Compound & Space group & Case & Functional & Remark & Result \\
\hline
La4IrPdTe2 & P2/m & neutral Ir vacancy, 32-atom cell & HSE06 hybrid DFT & - & density of states within about 0.4 eV of the Fermi level 0.564 states/eV per atom \\
Pt4CuAg3Bi8 & P-3m1, no. 164 & - & SOGGA & - & density of states within about 0.4 eV of the Fermi level 0.389 states/eV per atom; energy of mixing from PtAgBi2 and PtCuBi2 in the P-3m1 structure 9.919 meV/atom \\
UB12 & Fm-3m, no. 225 & (001) facet, 11.1 Å thick film & rVV10 & doubtful: it includes the strain energy of another functional's geometry & surface energy 4.1 J/m² \\
Nb3W2Mo4 & P-3m1, no. 164 & (10-10) facet, 7.8 Å thick film & r²SCAN+SOC & - & work function 4.0 eV \\